fluorite-type MgF₂ was studied in PBE, where its unit-cell edge length a equals 4.995 Å, its calculated density equals 3.321 g/cc and its mean distance to the closest neighbouring atom equals 2.163 Å. Experiment gives MgF2 (sellaite, rutile type, P42/mnm) a density of 3.177 g/cm³ (291 K, X-ray diffraction).

K4Cu3NiF12 (space group Im-3m) was studied in PBE+U, where its unit-cell edge length a equals 8.163 Å.

monoclinic SnSi₇Ge₈ (space group Cm) (biaxially strained by -2.4% in the (100) plane) was studied in PBE, where its unit-cell edge length a equals 13.40 Å, its unit-cell edge length b equals 3.913 Å, its lattice constant c equals 13.57 Å, its calculated density equals 4.243 g/cc, its mean distance to the closest neighbouring atom equals 2.400 Å and its d_min(Ge–first shell) equals 2.358 Å.

Within r²SCAN, orthorhombic NbWCN (space group Pmma) (biaxially strained by -1.5% in the (001) plane) is found to have a unit-cell edge length a of 5.464 Å, a unit-cell edge length b of 2.916 Å, a lattice constant c of 5.171 Å, a calculated density of 12.20 g/cc, a mean distance to the closest neighbouring atom of 2.158 Å and a d_min(W–first shell) of 2.146 Å.